First-principles data

Crystal & Symmetry & System & Method & Computed VBM–CBM gap [eV] \\
\hline
tetragonal MnSn₂ & I4/mcm, tetragonal & (110)-plane biaxial strain: +1.2% & optB88-vdW & 0.0 \\
rhombohedral SrZrO₃ & R3c, rhombohedral & with the lattice vectors of SrTiO₃ & DD-RSH-CAM & 7.2 \\
orthorhombic Ni₃GeSe₄ & Amm2, orthorhombic & - & HSE06 & 0.0 \\
monoclinic Ag₂CuInS₄ & C2, monoclinic & - & HSE06 & 0.0 \\